Simulation summary

Sn$_{3}$Ge$_{2}$Si (space group Pmm2), P-on-Si substitution (site 1 of 2), site fraction 1/4 by DFT-r2SCAN => density of electronic states g(E) within roughly 0.4 eV on either side of the Fermi level 0.114 states/eV per atom
WMo$_{8}$Pt$_{3}$ (space group P2/m) by DFT-HSE06 => density of electronic states g(E) within roughly 0.4 eV on either side of the Fermi level 0.655 states/eV per atom
Ti$_{5}$B$_{2}$Se (space group I4/mcm), neutral H in an interstitial position, simulation box of 32 atoms by DFT-r2SCAN => density of electronic states g(E) within roughly 0.4 eV on either side of the Fermi level 0.929 states/eV per atom
Ti$_{2}$HfCN$_{2}$ (space group P$\bar{3}$m1), P-on-N substitution (site 3 of 3), site fraction 1/16 by DFT-r2SCAN => density of electronic states g(E) within roughly 0.4 eV on either side of the Fermi level 0.335 states/eV per atom